1. Ga₂Te₅ (space group Cmc2₁, #36): BEEF-vdW hole mass (harmonic mean over directions) 0.915 m_e
2. Rb₂AgIrCl₆ (space group P3̄m1, #164): M06-HF (remark: doubtful: the step to a band edge, which was taken from another method's bands, may not hold here) theoretical band gap 9.40 eV
3. Rb2MgCdF6 (space group Fm-3m): GGA-PBEsol formation energy -2.87 eV/atom
4. AgPbTeF (space group P4/nmm, #129), P = 6 GPa: r2SCAN meta-GGA (remark: without LO-TO splitting) highest zone-center phonon frequency 258 cm-1
5. Ga4InAs5 (space group I-4m2): DD-r²SCANH theoretical band gap 0.96 eV; vs lab value: Ga0.8In0.2As (alloy, F-43m): band gap = 1.13 eV (film, 300 K, direct; epitaxial single crystal on (100) GaAs, n = 1e17-1e18 cm-3, electroreflectance)
6. RaSrBr₄ (space group R3̄m, #166): LDA+SOC (remark: doubtful: it includes the strain energy of another functional's geometry) formation energy -2.43 eV/atom
7. MoPt2-type VNi₂, +1.6% equibiaxial strain in (010): MEAM (force field) (remark: doubtful: it relaxed to a cell whose proportions differ from the given one's by over 8%) lowest optical phonon at the zone centre (negative if imaginary) 195.6 cm⁻¹
8. MgBeZn₂Se₄ (space group R3m, #160), same cell size and shape as MgBeZn₂S₄: HSE06 hybrid DFT mean distance to the nearest neighbour 2.276 Å, mean distance from the Se site to its 4 nearest neighbours 2.322 Å